First-principles data

Formula & Space group & Theory & Result \\
\hline
EuIrSiN & P4/nmm & r²SCAN & volume 16 Å³/atom \\
Ca4Cu5Ge3 & Cm & r²SCAN & formation energy -0.4 eV/atom \\
La2PdAu3Si4 & P-4m2 & r²SCAN & electrons per atom (filled shells, Au 5d) 9.5; band centre from the Fermi level (filled shells, Au 5d) -5.94 eV; electrons per atom (filled shells, Si 3p) 2.9; band centre from the Fermi level (filled shells, Si 3p) -3.64 eV \\
Ag3NpCl8 & R-3m & r2SCAN+rVV10 & largest spin moment within a sphere 2.83 μB \\
Ga$_{3}$MnSc$_{2}$ & Fmmm & r²SCAN & electrons per atom (filled shells, Sc 3d) 1.9; band centre from the Fermi level (filled shells, Sc 3d) -1.85 eV; electrons per atom (filled shells, Mn 3d) 5.6; band centre from the Fermi level (filled shells, Mn 3d) -3.05 eV; electrons per atom (filled shells, Ga 4s) 1.1; band centre from the Fermi level (filled shells, Ga 4s) -6.92 eV \\
ZnFe2O4 & P3m1 & r2SCAN+U & nearest neighbours (Fe–O) 1.90 Å; nearest neighbours (Zn–O) 1.95 Å \\
Tl2TbDyS4 & P2/m & r2SCAN+rVV10 shifted to the HSE06 gap & refractive index at long wavelengths 2.58; electronic permittivity 6.68; refractive index at 589 nm 2.76; birefringence at long wavelengths 0.074; birefringence at 589 nm 0.092; onset of direct absorption at 1 per μm 3.23 eV \\
Sr$_{3}$S$_{2}$Cl$_{2}$ & C2/m & r2SCAN+rVV10 & nearest neighbours (Sr–S) 2.92 Å; nearest neighbours (Sr–Cl) 2.96 Å \\
Ga$_{2}$Zn$_{8}$Ag & C2/m & r²SCAN & resistivity times mean free path along worst axis 20.9 ×10⁻¹⁶ Ω m² \\
BaAg2SnAs & I4mm & r2SCAN+rVV10 & mean Bader basin volume (Ba) 26.8 Å³; mean Bader basin volume (Ag) 22.2 Å³; mean Bader basin volume (Sn) 26.1 Å³; mean Bader basin volume (As) 26.6 Å³ \\
TaTlS$_{2}$ & P6$_{3}$/mmc & r2SCAN+rVV10 & nearest neighbours (Ta–S) 2.48 Å; nearest neighbours (Tl–S) 3.28 Å \\
AlNi$_{6}$W & P4/mmm & r²SCAN & interband ε2 (3 eV) 20; interband ε2 (5 eV) 7.0 \\
Cs4LaNp3O12 & I4/mmm & r2SCAN+U & electrons per atom (filled shells, Np 6d) 1.7; band centre from the valence band top (filled shells, Np 6d) -3.35 eV; electrons per atom (filled shells, Np 5f) 3.6; band centre from the valence band top (filled shells, Np 5f) -1.65 eV; electrons per atom (filled shells, O 2p) 4.7; band centre from the valence band top (filled shells, O 2p) -2.24 eV \\
orthorhombic C5H9EuN2O8 & #20 & r2SCAN+rVV10 & nearest neighbours (N–H) 1.02 Å; nearest neighbours (H–C) 1.09 Å; nearest neighbours (C–O) 1.25 Å; nearest neighbours (Eu–O) 2.33 Å \\
PbDyCuSe3 & Pnma & r²SCAN & electron effective mass 0.62 m_e \\
AuHfB & Cmcm & r²SCAN & resistivity times mean free path along worst axis 69.2 ×10⁻¹⁶ Ω m² \\